DFT results

According to r2SCAN, a (001)-oriented film of MoNi5Pt6 (t_film ≈ 11 Å, surface ∥ parent {110}_tet, Pd replacing the outermost Ni) (remark: doubtful) has a vacuum work function of 5.07 eV.

At the PBEsol level, MnPd3Pt2 in #5 (remark: not the ground state) shows a compression modulus of 214 GPa.

According to optB88-vdW, a neutral Cu-on-Ir antisite in La2Ir2Cu in C2/m (30-atom cell, from the pure elements) (remark: doubtful: it includes the strain energy of another functional's geometry) has an energy of formation of 1.10 eV.

According to r2SCAN+rVV10, MgPbSe2(11-20) in #160 (thickness t = 8.0 Å) has a γ_surf of 0.49 J m-2.

According to PET-OMat-S (machine-learned potential), CoIrY2Zn in #44 has a volume of 19.4 Å³/atom.

According to LDA, the (010) surface of In4AlP4Sb in Imm2 (8.4 Å film) (remark: doubtful: it includes the strain energy of another functional's geometry) has a γ_surf of 0.72 J m-2.

At the r2SCAN level, neutral antisite germanium on the iron sublattice in FeGe2Y in #166 (32 atoms/cell) (remark: not the ground state) shows a mean outward displacement of first-shell atoms from the defect site of 0.185 angstrom and a displacement d_max of the most displaced host atom of 0.187 angstrom.

According to HSE06, In5GaP4Sb2 in Cm has a computed band gap of 0.47 eV.

According to HSE06, NiRhV6 in #200 has an electronic density of states near the Fermi level (within about 0.4 eV) of 0.707 states/eV per atom, a Voigt–Reuss–Hill shear modulus of 113.1 GPa, a modulus of elasticity (Hill average) of 292.7 GPa, an elastic modulus C11 of 442.4 GPa, an elastic modulus C12 of 133.6 GPa and an elastic modulus C44 of 91.66 GPa.

According to r2SCAN+D3(BJ)-ATM, FrO4Rb in #12 has an electronic density of states near the Fermi level (within about 0.2 eV) of 1.896 states/eV per atom.

According to LDA, MnTaTi in #107 has a computed band gap of 0.00 eV.

At the HSE06 level, an antimony dopant on a phosphorus site (site 1 of 8) in ordered In0.375Al0.625P in #160 (substitution level 1/24) shows a computed width of the largest electronic gap close to EF of 1.414 eV and a computed gap between the highest occupied and lowest unoccupied levels of 1.414 eV.